Computed values

Ba5Al2Si7 in C2/m was studied in r2SCAN, where its first-neighbor distance r(Si–Si) equals 2.43 Å, its nearest-neighbour bond length d(Al–Si) equals 2.44 Å and its nearest-neighbour bond length d(Ba–Si) equals 3.36 Å. Within r2SCAN, NbNi14Ge in P4/mmm is found to have a first-neighbor distance r(Ni–Ni) of 2.45 Å, a nearest-neighbour bond length d(Nb–Ni) of 2.51 Å and a nearest-neighbour bond length d(Ni–Ge) of 2.51 Å.